First-principles data

## TiNiSi-type MnNiSi
the RPA on formation and cohesion (on r2SCAN's orbitals) results
atomisation energy per atom within the random phase approximation (RPA): 4.15 eV atom⁻¹

## MnRu$_{2}$Al$_{3}$ [P4/mmm, No. 123]
the RPA on formation and cohesion (on r2SCAN's orbitals) results
remark: from α-Mn
compound formation energy from RPA total energies: -0.582 eV atom⁻¹